| Compound | Symmetry | Case | Functional | Result |
|---|---|---|---|---|
| Sr₂AgO₄ | I4/mmm, #139 | - | vdW-DF | volume 16 Å³/atom |
| CaMg₂S₃O₁₂ | P6₃/m, #176 | Li-for-Mg substitution, 1 in 4 | PBE | net spin moment of the cell 0.999 μB; largest spin moment on one atom 0.055 μB |